| Formula | System | Method | Remark | Result |
|---|---|---|---|---|
| the gas-phase ion-pair formation e⁻ + RhCp(chd) → RhCp⁻ + chd⁺ + e⁻ | chd: 1,3-cyclohexadiene | B2GP-PLYP-D3(BJ)//ωB97X-D3(BJ) | not checked against measurements; the double hybrid and the other functionals disagree | thermochemical threshold at 0 K 11.27 eV |
| clean Si(001)-2x1 | reaction Si2H6(g) → Si2H5* + H* (dissociative adsorption; Si2H5 goes to the Ga atom and H to the Si atom) at the two atoms of one dimer (bare Si and bare Ga), 2.36 nm² surface cell | r2SCAN+rVV10 | - | ZPE contribution to the surface reaction barrier E_a, referenced to the adsorbed reactant -0.01 eV; ZPE contribution to the saddle-point energy relative to the separated reactants -0.01 eV; change in the pre-reaction adsorption energy on including ZPE 0.00 eV |
| clean Cu(111) surface | one impact of a neutral 5 eV F atom, perpendicular incidence, nominal impact point 0.1 Å from the topmost Cu, incidence axis 0.10 Å from Cu in the top layer and 1.36 Å from Cu 2.1 Å below that layer, T_s = 0 K | r2SCAN molecular dynamics | not checked against measurements; an atom too slow to escape was removed all the same; one trajectory, not a mean | number of target bonds broken and not re-formed 0.00 |
| amorphous phase of InGaZnO4 (3 K/ps quench) | O atom (bonded to 3 In and 1 Ga; 2.94 Å from the defect) at an O vacancy holding one H (charge +1; as H on metal; the missing O was bonded to 2 In and 1 Zn; nearest metals Zn at 1.8 Å, In at 2.1 Å, In at 2.1 Å, Ga at 3.3 Å and Zn at 3.5 Å) | HSE06 on r2SCAN geometries | such values missed their lab check; a learned potential made the glass | ¹⁷O quadrupole coupling constant (C_Q) -2.21 MHz |